First-principles data

Calculations on the gas-phase dissociative electron attachment e⁻ + InMeCl → InMe + Cl⁻ with ωB97M-V//ωB97X-D3(BJ) (remark: not checked against measurements) yield a thermochemical threshold at 0 K of -0.81 eV. Calculations on the SnCl₂(NCO) + Cl⁺ + 2e⁻ channel in the electron ionization of gas-phase SnCl₃(NCO) with B2GP-PLYP-D3(BJ)//ωB97X-D3(BJ) (remark: not checked against measurements) yield a thermochemical threshold at 0 K of 16.42 eV.